Simulation summary

orthorhombic DyCoO3 [Pnma]
functional: r2SCAN+U
m*_h,b: 5.2 m_e
hole effective mass along the a axis: 5.4 m_e
hole effective mass along c: 9.4 m_e

hexagonal KLuPo2 [P63/mmc]
functional: r2SCAN+rVV10
m_h (∥ ab): 0.33 m_e
hole effective mass along c: 6.4 m_e